First-principles data

non-crystalline InGaZnO4, O atom (bonded to 2 In and 1 Zn; to 3 In without the defect; 3.43 Å from the defect) at an O vacancy holding two H (charge 0; as two H on metals; the missing O was bonded to 1 In, 1 Ga and 1 Zn; nearest metals Ga at 1.8 Å, Zn at 2.2 Å, In at 2.3 Å, Zn at 2.8 Å and Ga at 3.6 Å) by HSE06 on r²SCAN geometries (remark: such values missed their lab check; a learned potential made the glass; includes a lasting rearrangement of the glass) => electric quadrupole coupling constant C_Q of the O-17 nucleus 5.82 MHz